DFT results

[r2SCAN] MnPtCu2 (P4/mmm): absorption of a small sphere in water (400 to 700 nm) = 14 μm²/μm³, absorption of a small sphere in water (700 to 1350 nm) = 4.6 μm²/μm³
[r2SCAN] Ga6In5Sn (C2/m): absorption of a small sphere in water (400 to 700 nm) = 3.3 μm²/μm³, absorption of a small sphere in water (700 to 1350 nm) = 1.0 μm²/μm³
[r2SCAN] Hf2NiTa (P4/mmm): absorption of a small sphere in water (400 to 700 nm) = 16 μm²/μm³, absorption of a small sphere in water (700 to 1350 nm) = 3.3 μm²/μm³
[r2SCAN] Y5Mg (P4/mmm): absorption of a small sphere in water (400 to 700 nm) = 21 μm²/μm³, absorption of a small sphere in water (700 to 1350 nm) = 6.4 μm²/μm³
[r2SCAN] Fe6CoPd (R-3m): absorption of a small sphere in water (400 to 700 nm) = 16 μm²/μm³, absorption of a small sphere in water (700 to 1350 nm) = 4.6 μm²/μm³
[r2SCAN] Zr2Rh12Si7 (P-3): absorption of a small sphere in water (400 to 700 nm) = 15 μm²/μm³, absorption of a small sphere in water (700 to 1350 nm) = 3.9 μm²/μm³
[r2SCAN] AlAu3Sc (C2/m): absorption of a small sphere in water (400 to 700 nm) = 16 μm²/μm³, absorption of a small sphere in water (700 to 1350 nm) = 4.7 μm²/μm³
[r2SCAN] Ag2In2Sr (I4/mmm): absorption of a small sphere in water (400 to 700 nm) = 30 μm²/μm³, absorption of a small sphere in water (700 to 1350 nm) = 3.1 μm²/μm³